Computed values

Formula & Space group & Case & Method & Remark & Result \\
\hline
Ti$_6$CO$_2$ & #162 & B$_{\mathrm{O}}$ defect, 1 out of 6 & DFT (LDA) & - & density of states within about 0.4 eV of the Fermi level 0.866 states/eV per atom \\
Hf$_3$TiMn$_3$Ir & #47 & - & DFT-PBEsol & - & mean distance from Ti to its 8 nearest neighbours 2.663 Å \\
NbW$_2$S$_4$Te$_2$ & #1 & - & rVV10 & - & density of states within about 0.4 eV of the Fermi level 0.460 states/eV per atom \\
YScPd$_2$ & #123 & - & DFT (LDA) & doubtful: it includes the strain energy of another functional's geometry & formation energy -0.86 eV/atom \\
(1 0 0)-oriented CoPtNi$_2$ surface & #119 & 9.0 Å thick layer & DFT-PBEsol & - & magnetic moment 0.93 μB/atom \\
Nb$_4$GeC$_2$Sb & #187 & Va$_{\mathrm{C}}^{0}$ defect, 32-atom supercell, referenced to the pure elements & r2SCAN+SOC & doubtful: it includes the strain energy of another functional's geometry & formation energy 2.16 eV \\
Pt$_4$NiCu$_{11}$ & #69 & Au$_{\mathrm{Cu}}$ defect (site 5 of 5), 1 out of 22 & SCAN+rVV10 & doubtful: it includes the strain energy of another functional's geometry & substitution energy 0.28 eV \\
Y$_2$NBi & - & (100) film, about 11 Å thick, orientation given in the ordered crystal's axes, with lanthanum in place of the outermost yttrium & DFT-PBEsol & - & work function 2.95 eV \\
VSnS2Se2 & P-3m1 & Cr substituting for V, 1 in 4 & r2SCAN+rVV10 & - & lattice constant a 3.567 Å; lattice constant c 11.98 Å; mean distance from the doped site to its 6 nearest neighbours 2.524 Å; change in volume per atom 0.086 % \\
RbO$_8$ & #12 & - & optB88-vdW & doubtful: the average over energy may be far from the value at the Fermi level itself, and can even change the other way & density of states within about 0.4 eV of the Fermi level 0.409 states/eV per atom \\
K2SBr5Cl & I4mm & - & DFT-PBEsol & - & volume 28.7 Å³/atom \\
MnFe$_9$CoPt & #99 & - & DFT-PBEsol & - & density of states within about 0.4 eV of the Fermi level 1.014 states/eV per atom; spin polarisation near the Fermi level 4.78 %; largest spin moment on one atom 2.679 μB \\
LaAuGe & - & (11-20) film, about 9 Å thick, orientation given in the ordered crystal's axes, with cadmium in place of the outermost gold & DFT-PBEsol & - & density of states within about 0.2 eV of the Fermi level 1.047 states/eV per atom \\
Ga$_3$Al$_2$N$_2$P$_3$ & #119 & Ga$_{\mathrm{Al}}^{0}$ defect, calculated in a cell of 50 atoms & B3LYP & - & calculated widest gap near the Fermi level 1.275 eV; calculated gap between filled and empty levels 1.275 eV \\
KTiS2 & R3m & (11-20) surface, 3.5 Å film & DFT-r2SCAN & - & mean distance to the nearest neighbour 2.592 Å; distance between the film's outermost nuclei 2.505 Å; shortest distance between two atoms 2.348 Å \\
(0 0 1)-oriented MnNi$_5$Zn$_6$ surface & #71 & 11.3 Å thick layer & DFT-HSE06 & - & work function 4.31 eV \\
Y$_6$Ni$_2$Li$_3$CuAl$_6$ & #174 & - & DFT-r2SCAN & - & calculated band gap 0.00 eV \\
(0 0 1)-oriented YPt$_4$Ge surface & #51 & 13.7 Å thick layer & HISS & - & work function 3.89 eV \\
Zr$_2$Ti$_4$VN$_7$ & #44 & - & DFT-HSE06 & doubtful: it includes the strain energy of another functional's geometry & formation energy -1.65 eV/atom \\
Zr$_2$AuAl$_2$ & #12 & - & DFT-PBEsol & - & formation energy -0.58 eV/atom \\
CaSc$_2$In$_9$ & #123 & H$_{\mathrm{i}}^{0}$ defect, 24-atom supercell, referenced to the pure elements & DFT-PBEsol & - & formation energy 0.40 eV \\
K2LiScCl6 & I4/m & Cs substituting for K, 1 in 10 & RS-DDH & - & calculated widest gap near the Fermi level 7.050 eV; calculated gap between filled and empty levels 7.050 eV \\
BaI4 & P-1 & (100) surface, 11.5 Å film & optB88-vdW & doubtful: it includes the strain energy of another functional's geometry & surface energy 0.28 J/m2 \\
Co$_6$HfZr$_2$Si$_6$ & #139 & - & AM05 & - & density of states within about 0.4 eV of the Fermi level 0.589 states/eV per atom \\